{"compound": "MgPbO₃", "space_group": "R3c", "method": "r2SCAN", "remark": "without LO-TO splitting", "highest zone-center phonon frequency [cm⁻¹]": 585}
{"compound": "Cd4OF6", "space_group": "P42/nmc", "method": "TASK", "calculated excess of the least direct gap over the band gap in TASK [eV]": 0.03}
{"compound": "WBaN₃", "space_group": "P2₁/c", "method": "DD-RSH-CAM with spin-orbit coupling", "calculated band gap [eV]": 2.43}
{"compound": "Rh₂NdP₂", "space_group": "P4/nmm", "system": "(103) surface", "method": "r2SCAN", "work function [eV]": 3.85}